First-principles data

- clean InAs(001)-β2(2×4), reaction CCl4(g) → CCl3* + Cl* (dissociative adsorption; CCl3 goes to the As atom and Cl to the In atom) at a threefold atom at the trench's edge and the dimer atom that it bears (bare In and bare As), A = 2.96 nm² per surface cell: r²SCAN+rVV10 ΔE$_{ZPE}$ of adsorption, prior to reaction 0.01 eV, difference in zero-point energy between the product and the separated reactants (product minus reactants) 0.01 eV